Computed values

orthorhombic TiOCl (#59)
functional: r2SCAN+D3(BJ)
density of electronic states g(E) within roughly 0.2 eV on either side of the Fermi level: 0.518 states/eV per atom

orthorhombic Ti3MoAl8 (#44)
functional: DFT (r2SCAN)
density of electronic states g(E) within roughly 0.4 eV on either side of the Fermi level: 0.512 states/eV per atom

orthorhombic GeSi2O6 (#21)
functional: rSCAN
remark: doubtful
directional harmonic mean hole mass ⟨1/m_h*⟩⁻¹: 2.806 mₑ

Cu4Br3Cl (Pm-3m)
functional: DFT (PBE)
atomic volume: 19.2 Å3/atom

NaSr2CBr (P4mm), +1.5% uniaxial strain along [100], other dimensions held
functional: DFT (PBE)
density of electronic states g(E) within roughly 0.2 eV on either side of the Fermi level: 0.307 states/eV per atom
ΔE vs. the undeformed cell: 0.699 meV per atom
tension-positive uniaxial stress: 0.586 GPa

KNaPbN2 (P-4m2), +0.75% uniaxial strain along [110]
functional: CHGNet 0.3.0 (machine-learned potential)
ΔE vs. the undeformed cell: 0.446 meV per atom
tension-positive uniaxial stress: 0.624 GPa

Hf2NbCN2 (P-3m1)
functional: SevenNet-0 (machine-learned potential)
remark: without LO-TO splitting
highest phonon wavenumber at q = 0 (without LO–TO splitting): 552 cm^-1

monoclinic GaAlN2 (#8), biaxially strained by -2.4% in the (100) plane
functional: HSE06@PBE
theoretical electronic band gap: 4.28 eV